Within LAK on r²SCAN geometries, InGaZnO₄ (R3m) with [Mg_Zn] = 7.7×10²⁰ cm⁻³ (6.25% of all Zn sites) (non-SOC calculation, crystal with distinct Ga and Zn layers, ordered array of charge-neutral dopants, undoped lattice constants from r2SCAN) (remark: not checked against measurements) is found to have a band velocity relative to the undoped band's (corrected for the array's band folding, conduction band, at the level that one electron per dopant would reach) of 0.99, a spectral weight kept by the unfolded band (conduction band, at the level that one electron per dopant would reach) of 100 %, a share of the band on Mg (conduction band, at the level that one electron per dopant would reach) of 0.1 % and a share of the band on the replaced atom before doping (conduction band, at the level that one electron per dopant would reach) of 0.5 %. gaseous BMe3(NCMe) (name: (acetonitrile)trimethylboron) was studied in ωB97X-D3(BJ), where its zero-point energy equals 4.442 eV. Within r2SCAN meta-GGA, an O atom (bonded to 3 Ga; 3.05 Å from the defect) at an O vacancy (charge 0; the missing O was bonded to 2 In and 1 Ga; nearest metals Ga at 1.6 Å, In at 1.7 Å, In at 2.2 Å, Zn at 2.7 Å and Ga at 2.7 Å) in amorphous In-Ga-Zn oxide (In:Ga:Zn = 1:3:2) (remark: not checked against measurements; a learned potential made the glass; with the core hole its sign may differ) is found to have an initial-state O 1s binding-energy shift (relative to its element's mean in the defect-free film) of 0.16 eV and an initial-state O 1s binding-energy shift (relative to the same atom without the defect) of -0.20 eV. Within transition-state theory on ωB97M-V//PBE0-D3(BJ), the gas-phase reaction Sn(OEt)2 → Sn(OH)(OEt) + C2H4 (remark: not checked against measurements) is found to have a log10 of the high-pressure rate constant in s⁻¹ (200 °C) of -15.5, a log10 of the high-pressure rate constant in s⁻¹ (300 °C) of -10.3 and a log10 of the high-pressure rate constant in s⁻¹ (400 °C) of -6.7. Within r²SCAN+rVV10, the Cᵢ defect in aluminum antimonide is found to have a distance from the C atom to its nearest neighbour, Al (charge +1) of 1.94 Å, a distance from the C atom to its nearest neighbour, Al (charge -1) of 1.95 Å and a distance from the C atom to its nearest neighbour, Al (charge -2) of 1.91 Å. WO(OH)_ads on tungsten (110) was studied in rev-vdW-DF2, where its shortest bond from adsorbate W to surface W equals 2.54 Å, its shortest bond from adsorbate O to surface W equals 1.99 Å, its longest W-O bond length within the adsorbate equals 2.04 Å and its O-H bond length within the adsorbate equals 0.97 Å. the gas-phase dissociative electron attachment e⁻ + BMe2(AsH3) → BMe2⁻ + AsH3 was studied in ωB97M-V//ωB97X-D3(BJ) (remark: not checked against measurements; the neutral has a lower form), where its thermochemical threshold energy at 0 K equals 0.37 eV. The reaction W(CO)6 → W(CO)5* + CO at a full inhibitor layer of (dimethylamino)trimethylsilane (bound by SiMe3(NMe2) + H* → SiC3H9* + C2H7N; 2.8 per nm²), less one molecule per cell, on amorphous SiO2 with 4.1 OH per nm² (1.45 nm² cell) was studied in r²SCAN+rVV10 (remark: one patch of a glass that a learned potential made; the slab has a lower form), where its Bader charge of the reacting O atom at the transition state equals -1.67 e, its Bader charge of the reacting W atom at the transition state equals 1.59 e and its Bader charge of the reacting C atom at the transition state equals 1.17 e. Nb at the Σ9 symmetric tilt boundary with GB plane (221) and tilt axis [11̄0] in bcc Mo (solute coverage of one atom per 0.89 nm²) was studied in r2SCAN meta-GGA (remark: only its sign was checked against measurements), where its Rice-Wang change in the work of separation per solute atom (negative if embrittling) (solute at its most stable site on either fracture surface) equals 0.30 eV and its change in the work of separation per area (solute at its most stable site on either fracture surface) equals 0.05 J/m². Within rev-vdW-DF2, the decomposition of chemisorbed or physisorbed AlHF to surface-bound AlH and F on Al/Ni-terminated NiAl(110) (remark: this method puts whole depositions too far uphill) is found to have a reaction energy (each species adsorbed separately) of 0.81 eV. Within one-shot HSE06 on r²SCAN+rVV10 orbitals and geometries, a free-standing (-101) film of 8 cation layers cut from monoclinic (P21/c) HfO2 (with 1 H2O taken up on each face per 35 Å² cell) (remark: not checked against measurements; sensitive to the arrangement of H) is found to have a change in ionisation energy from the bare film (from the bulk band edge, mean of both faces) of -0.06 eV. A Ga atom (bonded to 4 O; 2.40 Å from the defect) at interstitial H (charge -1; as a hydroxyl; nearest metals Ga at 2.4 Å, Ga at 2.4 Å, Zn at 2.6 Å, Zn at 3.1 Å and Zn at 3.1 Å) in a-InGaZnO₄ was studied in r2SCAN meta-GGA (remark: such values missed their lab check; a learned potential made the glass; metals trap two of the electrons, and in HSE06 such forms are almost never as stable as charge +1; includes a lasting rearrangement of the glass), where its quadrupole coupling C_Q of ⁷¹Ga equals 19.8 MHz and its field-gradient asymmetry η equals 0.12. Within PBEsol ΔSCF on r²SCAN+rVV10 geometries, a surface O atom (bonded to 3 In, and to Si of the adsorbate; 0.1 Å above the adsorbate-free surface's top heavy atom) beside the adsorbed product of the step SiMe3(NMe2) → SiMe3* + NMe2* on clean (111) facet of bixbyite-structured In₂O₃ (coverage = 0.56/nm2) (remark: its lab check passed, but had no case like this; the product may have lower forms) is found to have a core-level O 1s binding energy (from the vacuum level of the adsorbate-free surface, calibrated to one measured line) of 536.21 eV and a core-level O 1s binding-energy shift (relative to the substrate's own line) of 1.10 eV. The reaction AsH2* → AsH* + H* (decomposition of an adsorbed fragment; the group's H moves to a surface As atom that is three or more bonds from its site, and its As atom bonds to a surface Ga atom that is two bonds from its site) at a threefold atom at the trench's edge and the dimer atom that it bears (Ga-AsH2 and As-H) on otherwise clean GaAs(001)-β2(2×4) (2.55 nm² cell) was studied in transition-state theory on rev-vdW-DF2//r²SCAN+rVV10 (remark: r2SCAN+rVV10 missed its lab check on barriers), where its log10 of the rate constant of crossing the barrier in s⁻¹ (400 °C) equals 3.3, its log10 of the rate constant of crossing the barrier in s⁻¹ (550 °C) equals 5.0 and its log10 of the rate constant of crossing the barrier in s⁻¹ (700 °C) equals 6.1. MoO2Cl2 adsorbed on a full inhibitor layer of benzenethiol (bound by PhSH → C6H5S* + ½ H2; 2.8 per nm²), less one molecule per cell, on bare TiN(100) slab (simulation cell cross-section 1.78 nm²) was studied in optB88-vdW//r²SCAN+rVV10 (remark: not checked against measurements; its electronic state is in doubt), where its molecular adsorption energy (negative if bound) equals -3.72 eV. Within r²SCAN on r²SCAN+rVV10 geometries, an F atom (in F5W; bonded to W; F-W 1.92 Å) of the adsorbed product of the step N-H* + WF6 → N-WF5* + HF on (0001) face of beta-Si₃N₄ bearing 6.0 NH₂ and 6.0 NH species per square nanometre (coverage = 0.67/nm2) (remark: the product may have lower forms) is found to have a Bader charge of F (ground state) of -0.67 e. Within rev-vdW-DF2 on r²SCAN+rVV10 geometries, the reaction Si-Si + H2 → Si-H + H-Si of one molecule with one Si-Si bond in a-Si:H with C_H = 10 at.% (simulation cell: H₁₂Si₁₀₈) (averaged over 3 representative bonds) (remark: the same calculation in r2SCAN+rVV10 missed its lab check on reaction energies; a learned potential made the glass; some cells of the glass have a lower form) is found to have a reaction energy (from the free gas and the empty glass, negative if favourable) of 0.88 eV. Within transition-state theory on ωB97M-V//PBE0-D3(BJ), the gas-phase reaction SnCl3(NHtBu) → SnCl3(NH2) + Me2C=CH2 (remark: not checked against measurements) is found to have a log10 of the high-pressure rate constant in s⁻¹ (200 °C) of -16.1, a log10 of the high-pressure rate constant in s⁻¹ (300 °C) of -10.8 and a log10 of the high-pressure rate constant in s⁻¹ (400 °C) of -7.1. The reaction Ge2H6(g) + H* → GeH3* + GeH4(g) (exchange with a surface group; the molecule's Ge atom gives one of its own H atoms to the leaving group, and takes the surface's) at a surface Ge atom next to Si on H/Si(001)-(2×1) (periodic surface cell, 2.36 nm²) was studied in RPBE//r²SCAN+rVV10 (remark: not checked against measurements), where its adsorption energy before reaction (negative if bound) equals 0.38 eV, its reaction energy (from the separated reactants to the separated products) equals -0.10 eV, its reaction energy (from the separated reactants to the adsorbed products, before desorption) equals 0.09 eV and its desorption energy of the gaseous product equals -0.19 eV. the splitting of the free GaCl⁺ molecular ion into a singly charged gallium cation and a neutral chlorine atom was studied in ωB97M-V//ωB97X-D3(BJ) (remark: not checked against measurements), where its dissociation energy at 0 K equals 0.74 eV. the gas-phase reaction Ba(iPrCp)2 → Ba(iPrCp) + iPrCp was studied in PBE0-D3(BJ) (remark: not checked against measurements), where its bond dissociation enthalpy at 298 K equals 360.8 kJ/mol and its reaction entropy at 298 K and 1 bar equals 210 J/(mol K). the reaction cyclo[C(CH2CH3)CH2CH2CHCH]* → EtCpH* + H* on Ni/Si-terminated NiSi(010) (axes b < a < c) (EtCpH: 1-ethylcyclopentadiene) was studied in rev-vdW-DF2, where its C-H distance in the transition state (breaking bond) equals 1.46 Å, its magnitude of the transition state's imaginary frequency (rigid slab) equals 792 cm-1, its net Bader charge on the adsorbate in the transition state equals -1.26 e and its zero-point correction to the forward barrier equals -0.14 eV. A surface Mg atom (bonded to 3 O, and to F of the adsorbate; 0.6 Å above the adsorbate-free surface's top heavy atom) beside reacted F2 (split into 2 × F (on Mg)) on clean (100) surface of MgO (coverage = 0.71/nm2) was studied in r²SCAN on r²SCAN+rVV10 geometries (remark: other products may be lower), where its Bader charge of Mg (ground state) equals 1.70 e and its Bader charge of Mg (with the core hole, counting its charge) equals 2.29 e. Within r²SCAN+rVV10//rev-vdW-DF2, Cu(hfac)2 adsorbed on Al-terminated θ-CuAl2(001) (hfac: hexafluoroacetylacetonate) (remark: the same calculation in rev-vdW-DF2 missed its lab check) is found to have an adsorption energy (negative if bound) of -6.50 eV and a formation energy (against Cu(s), H2O(g), CH4(g), HF(g) and H2(g)) of 15.41 eV.